Simulation summary

1. Ta(NMe2)5 adsorbed on bare NiSi(010), in the setting Pnma, whose b is the shortest axis, coverage 0.44 per nm², intact: r²SCAN+rVV10 (remark: the thin slab distorts; the surface is metastable, as it has a lower form; at best metastable, as a reacted form is lower in r2SCAN+rVV10) Bader net charge on the adsorbed molecule or its fragments -0.01 e, ΔΦ -1.75 eV
2. ferroelectric orthorhombic hafnium(IV) oxide, Mg–Si complex (Mg_Hf–Si_Hf), charge -2, C1 symmetry, local vibrational mode: the 2nd highest of 2, mainly a stretch of O-Si: r2SCAN (remark: its lab check passed, but had no case like this; the structure may be metastable in r2SCAN; may lie within the host's longitudinal optical band) change in harmonic wavenumber when the defect's silicon-28 atom is replaced by silicon-30 -5.1 1/cm
3. Hf₀.₂₅Zr₀.₇₅O₂:Gd (Pca2₁, 6.25% cation-site substitution, 1.56% of O sites vacant for charge balance), fully relaxed, single Zr₂₃Hf₇Gd₂O₆₃ SQS: r2SCAN (remark: not checked against measurements) mean optical dielectric constant 4.89
4. the reaction MoOCl4* → MoCl4* + O* on Mo(110) precovered with 14.3 Al per nm², 1.12 nm² cell: harmonic transition-state theory on rev-vdW-DF2 (remark: this method missed its lab check on clean surfaces' barriers; the saddle has no imaginary mode on a rigid slab; may be too fast, as any rise to the separated fragments isn't counted) log10 of the reaction probability per incident gas molecule at 300 °C 0.0